We ran HSE on La8GeTe4S3 [R-3m] and found that its computed SOC-corrected band gap is 0.00 eV. We ran r2SCAN+rVV10 on rhombohedral Bi₄Te₃ [R3̄m] and found that its computed SOC-corrected band gap is 0.00 eV. When SnP [P4/mmm] is calculated with r²SCAN, the computed SOC-corrected band gap is 0.00 eV. When orthorhombic PaFeSi₂ [Pnma] is calculated with r²SCAN, the computed SOC-corrected band gap is 0.00 eV. When rhombohedral Tl₄Tb₃TmS₈ [R3̄m] is calculated with HSE (remark: 4f levels left out), the computed SOC-corrected band gap is 1.87 eV. When monoclinic La₃CTe₂ [C2/c] is calculated with HSE, the computed SOC-corrected band gap is 0.00 eV. When orthorhombic ZrIr₆Al₅ [Cmmm] is calculated with r²SCAN, the computed SOC-corrected band gap is 0.00 eV. When rhombohedral La₂NiPt₆B [R3̄m] is calculated with r²SCAN, the computed SOC-corrected band gap is 0.00 eV. We ran HSE on tetragonal Ag₃BiSe₄ [I4̄2m] and found that its computed SOC-corrected band gap is 0.00 eV. When rhombohedral Y₄Ag₂AuGa [R3̄m] is calculated with r²SCAN, the computed SOC-corrected band gap is 0.00 eV. When cubic Ti₄Bi₃ [I4̄3d] is calculated with r²SCAN, the computed SOC-corrected band gap is 0.00 eV. We ran r²SCAN on monoclinic TaMn₂Pd₈ [C2/m] and found that its computed SOC-corrected band gap is 0.00 eV. We ran r2SCAN+rVV10 on trigonal Sr₂AgAuBi₂ [P3m1] and found that its computed SOC-corrected band gap is 0.00 eV. When SrCu4Sb2 [P42/mnm] is calculated with HSE, the computed SOC-corrected band gap is 0.00 eV. We ran r²SCAN on orthorhombic Eu₃Au [Pnma] and found that its computed SOC-corrected band gap is 0.00 eV. When rhombohedral Pd₃Pb₂S₂ [R3̄m] is calculated with r²SCAN, the computed SOC-corrected band gap is 0.00 eV. We ran r2SCAN+rVV10 on rhombohedral K₄Ac₃US₈ [R3̄m] and found that its computed SOC-corrected band gap is 0.38 eV. When cubic Sr₄Fe₃ReO₁₂ [Im3̄m] is calculated with HSE, the computed SOC-corrected band gap is 1.32 eV. When NbWB3 [Cmcm] is calculated with r²SCAN, the computed SOC-corrected band gap is 0.00 eV. When MgPd4PtAs [P4/mmm] is calculated with r²SCAN, the computed SOC-corrected band gap is 0.00 eV. When cubic CuRh₂Te₄ [Fd3̄m] is calculated with HSE, the computed SOC-corrected band gap is 0.00 eV. When rhombohedral Ba₇Ir₁₂B₁₂ [R3̄m] is calculated with r²SCAN, the computed SOC-corrected band gap is 0.00 eV. We ran HSE on tetragonal Y₂MgSnC [P4/mmm] and found that its computed SOC-corrected band gap is 0.00 eV. We ran r²SCAN on cubic HfIrPdGa [F4̄3m] and found that its computed SOC-corrected band gap is 0.00 eV.